Calculations on AgPdO(PO4) in P-1 with HSE yield a computed smallest direct band-gap energy Eg,dir of 0.68 eV.

Calculations on PSe in C2/m with r²SCAN+SOC yield a magnitude of the valence-band spin splitting of 0.00 meV, a spin-splitting parameter α of the valence band of 0.00 eV Å, a CB spin splitting of 0.00 meV and a SOC-induced spin-splitting parameter α (conduction band) of 0.00 eV Å.